DFT results

1. hexagonal AlScIn<sub>2</sub>O<sub>6</sub> (#187): PW91 calculated widest gap near the Fermi level 2.318 eV, calculated gap between filled and empty levels 2.318 eV
2. (10-10)-oriented trigonal GaAl<sub>2</sub>B<sub>3</sub>N<sub>3</sub>P<sub>3</sub> surface (#157), 4.8 Å slab: GGA-PBE surface energy 1.33 J/m2